DFT results

With DFT-PBE, we obtain for a neutral Cu-on-B antisite (next to 1 Cu, 4 Ir and 2 Pd) in Ir2PdCuB2 (Cc) (24-atom cell) a density of states within about 0.4 eV of the Fermi energy of 0.420 states/eV per atom.

Calculations on CoCuAl<sub>2</sub> (Cmmm) with DFT (LDA) yield a G<sub>H</sub> of 77.74 GPa, a modulus of elasticity (Hill average) of 197.9 GPa, a VRH Poisson's ratio of 0.273, a longitudinal sound speed in the polycrystalline material of 6.809 km s⁻¹, a speed of sound (shear waves, polycrystal) of 3.806 km s⁻¹ and a Debye temperature from elastic wave velocities of 527.8 K.

With AM05, we obtain for the point defect Al<sub>Si</sub> in GeSi<sub>2</sub>O<sub>6</sub> (C2) (25% Al doping) a computed widest DOS gap near the Fermi level E<sub>F</sub> of 4.376 eV and a computed occupied-unoccupied gap of 0.000 eV.

Calculations on PbSb<sub>2</sub>Te<sub>4</sub> (R-3m) with DFT (LDA) yield a V/N of 31.6 Å³/atom.

Calculations on the (010) HfTa<sub>2</sub>ZrNbC<sub>5</sub> surface (Imm2) (9.0 Å thick layer) with DFT-PBEsol yield a surface formation energy of 1.69 J m-2.

With DFT-PBE, we obtain for the (0001) ReFe<sub>3</sub> surface (P6<sub>3</sub>/mmc) (10.0 Å thick layer) (remark: doubtful) a density of states within about 0.2 eV of the Fermi energy of 1.320 states/eV per atom.

Calculations on Li4AlGa3O8 (C2) with MACE-MPA-0 (machine-learned potential) yield a compression modulus of 87 GPa.

Calculations on K<sub>2</sub>Na<sub>4</sub>MnCl<sub>8</sub> (I4/mmm) with DFT-HSE06 yield a maximum local spin moment of 4.484 Bohr magnetons.